| formula | space group | functional | result |
|---|---|---|---|
| Sc5SbTe5 | No. 12 | r2SCAN meta-GGA | density 5.41 g/cm³; energy above competing phases 28 meV/atom; cohesive energy 4.44 eV/atom; states at Fermi level 0.42 per eV per atom |
| Cs2SiP2 | No. 72 | r2SCAN meta-GGA | formation energy -0.6 eV/atom |